Computed values

Task: estimate the PET-OMAD-S (machine-learned potential) result for ZrNb3Al2C2 [P3m1].
Answer: c44 117.2 GPa, Poisson's ratio νH in the Hill approximation 0.224, polycrystalline longitudinal sound velocity 6.737 km/s, vt (polycrystal) 4.020 km/s and Debye temperature derived from elastic moduli 538.2 K

Task: estimate the MACE-MPA-0 (machine-learned potential) result for Sc4SnC2Se [P-6m2].
Answer: c44 60.64 GPa, Poisson's ratio νH in the Hill approximation 0.210, polycrystalline longitudinal sound velocity 6.153 km/s, vt (polycrystal) 3.729 km/s and Debye temperature derived from elastic moduli 473.6 K

Q: What does MACE-MPA-0 (machine-learned potential) give for Zn2Cd3S3Se2 [R3m]?
A: The c44 is 13.33 GPa, the Poisson's ratio νH in the Hill approximation is 0.345, the polycrystalline longitudinal sound velocity is 3.870 km/s, the vt (polycrystal) is 1.882 km/s and the Debye temperature derived from elastic moduli is 214.7 K.

Task: estimate the PET-OMat-S+D3(BJ) (machine-learned potential) result for YTi2TaO8 [I-4m2].
Answer: c44 32.95 GPa, Poisson's ratio νH in the Hill approximation 0.367, polycrystalline longitudinal sound velocity 6.944 km/s, vt (polycrystal) 3.185 km/s and Debye temperature derived from elastic moduli 460.5 K